Computed values

Within binary-encounter-Bethe (BEB) theory on Hartree-Fock orbitals with an ωB97M-V threshold, gaseous ZnCl(Me-amd) (name: chloro(N,N'-dimethylacetamidinato)zinc) (remark: this method missed its lab check) is found to have a maximum total electron-impact ionization cross section of 19.3 Å². Within binary-encounter-Bethe (BEB) theory on G0W0 levels//ωB97X-D3(BJ), gaseous SiMe(OEt) (name: ethoxo(methyl)silicon) (remark: this method missed its lab check) is found to have a maximum total electron-impact ionization cross section of 14.4 Å². Within binary-encounter-Bethe (BEB) theory on Hartree-Fock orbitals with an ωB97M-V threshold, gaseous Ga(Me-amd) (name: (N,N'-dimethylacetamidinato)gallium) (remark: this method missed its lab check) is found to have a maximum total electron-impact ionization cross section of 17.2 Å². gaseous Ru(CO)3(thf) (name: tricarbonyl(tetrahydrofuran)ruthenium) was studied in binary-encounter-Bethe (BEB) theory on G0W0 levels//ωB97X-D3(BJ) (remark: not checked against measurements), where its maximum total electron-impact ionization cross section equals 28.6 Å² and its energy of the electron-impact ionisation cross-section maximum equals 82 eV. gaseous Co(CO)2(NO)(PMe3) (name: dicarbonyl(nitrosyl)(trimethylphosphine)cobalt) was studied in binary-encounter-Bethe (BEB) theory on G0W0 levels//ωB97X-D3(BJ) (remark: not checked against measurements; spin-contaminated), where its maximum total electron-impact ionization cross section equals 26.3 Å² and its energy of the electron-impact ionisation cross-section maximum equals 86 eV. Within binary-encounter-Bethe (BEB) theory on G0W0 levels//ωB97X-D3(BJ), gaseous Cu(OH)2 (name: dihydroxocopper) (remark: not checked against measurements) is found to have a maximum total electron-impact ionization cross section of 7.56 Å² and an energy of the electron-impact ionisation cross-section maximum of 107 eV. gaseous nPrCOOH (name: butyric acid) was studied in binary-encounter-Bethe (BEB) theory on G0W0 levels//ωB97X-D3(BJ) (remark: this method missed its lab check), where its maximum total electron-impact ionization cross section equals 13.6 Å². gaseous AsH2(NEtMe) (name: (ethylmethylamino)arsine) was studied in binary-encounter-Bethe (BEB) theory on G0W0 levels//ωB97X-D3(BJ) (remark: this method missed its lab check), where its maximum total electron-impact ionization cross section equals 16.3 Å².